| Formula | Space group | Case | Functional | Remark | Result |
|---|---|---|---|---|---|
| Ge(111), with one H on each top Ge atom | - | etch step (*Ge)GeHF2 + H2O(g) → *GeH + GeHF2(OH)(g) (H2O breaking the last Ge-Ge back bond), 1.25 nm² cell | r2SCAN+rVV10 | its k-points omit Γ, so the gap may be too wide | theoretical thin-slab bandgap (before the etch step, surface states included) 1.48 eV; theoretical thin-slab bandgap (transition state, surface states included) 1.44 eV; theoretical band gap Eg of the thin slab after reaction (surface states included, any gas-phase product removed) 1.49 eV |
| ordered PbZr0.5Ti0.5O3 | R3m, No. 160 | substitutional Li on the Ti site (Li_Ti) | r2SCAN meta-GGA | this charge state isn't settled | closest lithium–oxygen distance, charge state +1 2.01 Å; distance of the Li atom from the lattice site, charge +1 0.22 Å; closest lithium–oxygen distance, charge state -3 2.01 Å; distance of the Li atom from the lattice site, charge -3 0.03 Å |
| amorphous mixed oxide of indium, gallium and zinc in the atomic proportions 1:2:1 | - | In atom (bonded to 6 O; 2.70 Å from the defect) at interstitial H (charge +1; as a hydroxyl; nearest metals Ga at 2.3 Å, Ga at 2.6 Å, In at 2.7 Å, Ga at 2.8 Å and In at 3.0 Å) | LAK on r2SCAN geometries | such values missed their lab check, which had only other elements; a learned potential made the glass | ¹¹⁵In NQCC (C_Q) 216 MHz |
| amorphous HfO2 bearing 6.7 OH groups per square nanometer | - | C atom (in C4H10O3P; bonded to 2 H and 2 C; one of 2 alike) of reacted BuPO3H2 (split into C4H10O3P (on Hf) and H (on O)), surface concentration Γ = 0.42 nm⁻² | r2SCAN ΔSCF on r2SCAN+rVV10 geometries | its lab check passed, but had no case like this; one small patch, and a learned potential made the glass; other products may be lower | binding energy Eb of the carbon 1s level with respect to the vacuum level of the surface without adsorbates (calibrated to one measured line) 289.80 eV |
| pristine W(110) | - | surface W atom (bonded to 10 W, and to N and Zr of the adsorbate; 0.1 Å above the adsorbate-free surface's top heavy atom) beside intact adsorbed ZrCp(NMe2)3, surface concentration Γ = 0.88 nm⁻² | PBEsol ΔSCF on r2SCAN+rVV10 geometries | its lab check passed, but had no case like this; partly dissociated, with a bond stretched by over 18% | W 4f7/2 core-level binding energy relative to EF (calibrated against one experimental peak) 31.18 eV; W 4f7/2 CLS relative to the substrate component -0.22 eV |
| amorphous indium zinc oxide with an atomic In:Zn ratio of 2:1 | - | O atom (bonded to 3 In and 1 Zn; to 4 In without the defect; 2.74 Å from the defect) at an O vacancy holding one H (charge -1; as H on metal; the missing O was bonded to 2 In and 1 Zn; nearest metals In at 1.4 Å, In at 2.0 Å, Zn at 3.1 Å, Zn at 3.2 Å and In at 3.7 Å) | r2SCAN meta-GGA | not checked against measurements; a learned potential made the glass; metals trap two of the electrons, and in HSE06 such forms are almost never as stable as charge +1; includes a lasting rearrangement of the glass; without the cell's charged background, about 0.2 eV higher per unit of positive charge; with the core hole its sign may differ | initial-state O 1s core-level shift (CLS) from the mean O binding energy in the defect-free film 0.14 eV; initial-state ΔBE(O 1s) vs. the same atom without the defect 0.40 eV |
| palladium at a Σ = 17 (410)[001] symmetrical tilt boundary in an fcc copper bicrystal | - | one solute per 0.79 nm² of boundary area | r2SCAN meta-GGA | only its sign was checked against measurements | ΔW_sep per solute atom (Rice-Wang), as-cleaved solute site, negative for embrittlement 0.42 eV; ΔW_sep per unit area, no solute redistribution after cleavage 0.09 J/m^2 |
| ordered Hf0.5Zr0.5O2 | Pc, No. 7 | Y–Ga defect pair (Y_Hf–Ga_Hf), polar orthorhombic phase, Hf and Zr in alternate (001) planes, charge -1, spin 1/2, about C1 symmetry, nucleus: Y with 7 O at 2.15 to 2.52 Å, part of the defect, 2.52 Å from the atom with the most spin | r2SCAN on HSE06 geometries | a lower, rearranged state exists; the isotropic part lacks core polarization | ⁸⁹Y isotropic hyperfine coupling constant -0.01 MHz; ⁸⁹Y uniaxial hyperfine constant (A∥ − a_iso)/2 -1.22 MHz |
| Cu migration along the hcp Ru (11-22)[1-100] symmetric tilt GB | - | - | RPBE | the same calculation in r2SCAN missed its lab check | activation enthalpy of diffusion in the [1-100] direction, including any defect formation enthalpy 3.76 eV; activation enthalpy of diffusion in the [11-2-3] direction, including any defect formation enthalpy 3.22 eV; change in diffusion activation energy from bulk to boundary (direction of lowest activation energy) -1.21 eV; ΔQ + E_seg for the direction of lowest activation energy, with ΔQ = Qgb − Q_bulk -1.45 eV |
| aqueous-phase scission of the silicon–oxygen bond in Si(OSiH3)F2-OSiH3 (a molecular model for SiO2) by the OH⁻ ion | - | no explicit water beyond the model, etchant concentration 1 mol·L⁻¹, associative mechanism | r2SCAN-D4/SMD//B3LYP-D4 | this method missed its lab check; the change with temperature is unreliable; with so few waters the barrier may be far off | log10 k (Eyring, per bond, k in s⁻¹, 80 °C, 1 M etchant) 2.9 |
| amorphous indium zinc oxide with an atomic In:Zn ratio of 1:2 | - | O atom (neighbours Zn at 1.89 Å (which has 3 O), Zn at 2.07 Å (4 O), In at 2.29 Å (6 O), In at 2.32 Å (5 O); 2.3 Å from the defect) at an O vacancy (charge 0; the missing O was bonded to 5 Zn; nearest metals Zn at 1.7 Å, Zn at 1.8 Å, Zn at 2.0 Å, Zn at 2.1 Å and Zn at 2.5 Å) | r2SCAN with a full core hole | such values missed their lab check; a learned potential made the glass; it may ionize in a larger cell | defect-induced shift of the same atom's O K-edge onset -0.13 eV; E_centroid(with defect) − E_centroid(without defect) for the same atom's O K-edge absorption 0.02 eV |
| luzonite-type Ga0.75Al0.25As | - | substitutional Rh on the Al site (Rh_Al), alloy with ordered site occupancies | r2SCAN with HSE06 band edges | less sure for a partly filled d or f shell; a charge may not be stable; a lower state may be missing | charge-state transition level (2+/1+) referenced to the VBM 0.17 eV; charge-state transition level (2+/1+) under the CBM 1.50 eV |
| gas-phase dissociative electron attachment e⁻ + MgCp(tBu) → MgCp⁻ + tBu | - | - | r2SCAN-D4//ωB97X-D3(BJ) | not checked against measurements | thermodynamic threshold energy at 0 K 1.01 eV |
| pristine tetragonal W2N (001), isostructural with β-Mo2N | - | ordered monolayer of the amine C4H11N (R-NH2 → RNH2*, R = butyl), molecules packed at 5.46 per nm², 1 to a cell | r2SCAN+rVV10 on rev-vdW-DF2 geometries | not checked against measurements | surface work function prior to functionalisation 3.92 eV |
| amorphous Ta2O5 with 4.7 OH per nm² | - | surface O atom (bonded to H and Ta, and to Hf of the adsorbate; 1.9 Å below the adsorbate-free surface's top heavy atom) beside intact adsorbed HfCl4, coverage 0.79 per nm² | r2SCAN ΔSCF on r2SCAN+rVV10 geometries | its lab check passed, but had no case like this; one small patch, and a learned potential made the glass; the surface is metastable, as it has a lower form | binding energy Eb of the oxygen 1s level with respect to the vacuum level of the surface without adsorbates (calibrated to one measured line) 536.62 eV; O 1s CLS relative to the substrate component 1.39 eV; initial-state term of ΔEB(O 1s) relative to the substrate line 0.33 eV; final-state contribution to the O 1s core-level shift relative to the substrate peak 1.06 eV |
| the gas-phase ligand exchange MoF5 + TiCl4 → MoClF4 + TiCl3F | - | - | ωB97X-D3(BJ) | - | Mo-Cl distance (new bond, first product) 2.21 Å; Mayer bond index for the Mo-Cl bond formed in the first product 1.17; q_Mo (Hirshfeld, product 1) 0.98 e; length of the new titanium–fluorine bond in the second reaction product 1.73 Å; second-product Mayer bond order for the newly created Ti–F bond 1.03; net charge on Ti in the second product from Hirshfeld population analysis 0.52 e |
| ZrSiO4 | I41/amd | La on Zr's site next to a vacancy of O, charge 0, spin 1/2, about Cs symmetry, nucleus: O with 1 Si at 1.63 Å and 2 Zr at 2.13 to 2.34 Å, 3.3 Å from the atom with the most spin, mean of 2 alike | HSE06 hybrid DFT | this charge is never the stable one; the sign means little, as η is near 1 | ¹⁷O quadrupole coupling constant -2.96 MHz; EFG asymmetry parameter η 0.91 |
| reactant complex of the gas-phase protolysis MoH2(EtCp)2 + CH3OH → MoH2(CH3O)(EtCp) + EtCpH | - | singlet; EtCpH: 1-ethylcyclopentadiene | ωB97X-D3(BJ) | - | molar entropy at 298 K and 1 bar referenced to the isolated reactants -145.6 J/(mol K); Σq_Hirshfeld (atoms of reactant 1) 0.08 e |
| free-standing rutile (P42/mnm) TiO2(110) slab with 6 cation layers | - | bare 2×1 supercell of 38 Å² with 1 Y substituting for Ti and 1 interstitial H, dopants in cation layer 2 from the surface | PBEsol on r2SCAN+rVV10 geometries | not checked against measurements | solution energy (taking up bixbyite Y2O3 and H2O and giving off rutile TiO2) 0.498 eV per Y; ΔE_vac(doped) − ΔE_vac(undoped) with ΔE_vac taken as dopant-side face minus far face 0.22 eV |
| Sb_2/β-Si3N4(0001) (bare surface) | - | most stable configuration found, no reaction with the surface | r2SCAN+rVV10 | this method missed its lab check; the surface is metastable, as it has a lower form | Eb/n relative to isolated adatoms (positive = attractive) 0.69 eV; reaction energy for cluster(N) → cluster(N−1) + isolated adatom, all adsorbed 1.37 eV; E_bind per atom, free-atom reference (positive = stable) 3.76 eV |
| amorphous In-Ga-Zn oxide (In:Ga:Zn = 2:3:1) | - | O atom (bonded to 3 Ga at 1.81 to 2.11 Å), defect-free, quenched sample 7 | r2SCAN meta-GGA | such values missed their lab check; a learned potential made the glass | nuclear quadrupole coupling constant C_Q of ¹⁷O 5.38 MHz; EFG asymmetry parameter η 0.30 |
| Ag substituted at the Ti position in non-crystalline Ru50Ti50 | - | arithmetic mean over sites | r2SCAN meta-GGA | a learned potential made the glass | Ag Bader charge -0.55 e; atomic volume of Ag from Bader analysis 17.3 Å3; on-site magnetic moment of Ag 0 Bohr magnetons; d_min(Ag–X), X = any neighbouring atom 2.53 Å |
| C_O with an additional H near the a-SiO2/a-InGaZnO4 interface, model 2 | - | 1.9 Å from interface 1 on the amorphous InGaZnO4 side | HSE06 hybrid DFT | one site in one model; includes a wider rearrangement of the stack; an unsure charge correction; the passivant doesn't stay bonded at the defect; binding against interstitial H probably comes from the glass's unlike sites, not an attraction; its depth differs with its charge; not checked against measurements | H binding energy relative to interstitial H 5.0 Å into a-InGaZnO4, positive if bound, EF at midgap of a-InGaZnO4 0.34 eV |
| zinc-blende GaAs | F-43m, No. 216 | vacancy–As defect pair (v_Ga–As_Ga), charge 0, spin 1/2, about C1 symmetry, nucleus: As with 4 Ga at 2.46 to 2.48 Å, 4.06 Å from the atom with the most spin | r2SCAN on HSE06 geometries | probably depends on the cell's size; the isotropic part lacks core polarization; in a test radical the isotropic part was over 25% off the all-electron value | Fermi contact hyperfine constant of ⁷⁵As 20.0 MHz; axial component T of the As-75 hyperfine tensor (A∥ = a_iso + 2T) 17.3 MHz |